Computed values

compound & symmetry & case & theory & HSE06 conduction band offset at the most stable surface relative to Si [eV] & energy barrier for hole transfer from silicon at the most stable face with the HSE06 hybrid functional [eV] & minimum band offset relative to silicon (HSE06) [eV] \\
\hline
monoclinic rubidium tellurite (Rb2TeO3) & P21/c & (100) slab, against: Si & band alignment (HSE06, as a correction to r2SCAN+rVV10) & 4.42 & -0.47 & -0.47 \\